First-principles data

* InAl$_3$As$_4$ in P-43m, point defect Zr$_{\mathrm{Al}}$, chemically ordered alloy, elemental reservoirs (Δμ$_i$ = 0 for all species): r2SCAN with HSE06 band edges (remark: not checked against measurements) formation energy with Fermi level in mid gap 0.61 eV, most stable charge with Fermi level in mid gap 1 e